When the H-transfer step from adsorbed CHCH2OH to the Ru(0001) surface, CHCH2OH* → CCH2OH* + H* is calculated with r2SCAN+rVV10//rev-vdW-DF2 (remark: not checked against measurements), the reaction energy (each species adsorbed separately) is -0.55 eV.